BEEF-vdW run on CoAl2 in P4/mmm, neutral Al-on-Co antisite, 24-atom cell finished: DOS within ~0.4 eV of EF = 0.508 states/eV per atom